First-principles data

1. orthorhombic ZrTi3S8 (space group C222): PBE density of states within about 0.4 eV of the Fermi level 0.209 states/eV per atom
2. tetragonal HfZr3O8 (space group P-4m2), ε_[001] = -1.6%, uniaxial: HSE06@PBE calculated band gap 6.02 eV
3. tetragonal BaSrSi4 (space group I-4m2), +0.75% biaxial strain parallel to (001): PBEsol strain normal to the (001) plane -0.263 %
4. Hf2W2C3 (space group R-3m), +1.5% uniaxial strain along [0001]: PET-OMat-S (machine-learned potential) volume 12.9 Å³ per atom
5. ZrSiO4 (space group Cmmm), on the lattice of GeSiO4: LDA calculated smallest direct gap 1.315 eV
6. antiperovskite MgCNi3: PBE density of states within about 0.2 eV of the Fermi level 0.882 states/eV per atom
7. defect chalcopyrite zinc gallium selenide: PBE+D3(BJ) hole mass (harmonic mean over directions) 0.282 m_e
8. monoclinic PtNi3GeSi3 (space group Pm), at 8 GPa: r2SCAN density of states within about 0.2 eV of the Fermi level 0.259 states/eV per atom